DFT results

compound; system; functional; remark; s-orbital spin population in the atom's PAW sphere [electrons]; p-orbital spin population in the atom's PAW sphere [electrons]
a-InGaZnO (In:Ga:Zn = 1:3:2); "O atom (neighbours Ga at 1.90 Å (which has 3 O), Ga at 1.92 Å (5 O), Zn at 2.04 Å (4 O); 3.08 Å from the defect) at an O vacancy holding one H (charge 0; as H on metal; the missing O was bonded to 2 Ga and 1 Zn; nearest metals Ga at 1.6 Å, Ga at 1.9 Å, Zn at 2.2 Å, Ga at 3.2 Å and Ga at 3.3 Å)"; LAK on r2SCAN geometries; "a learned potential made the glass; this form is never the stable one in HSE06"; 0.006; 0.081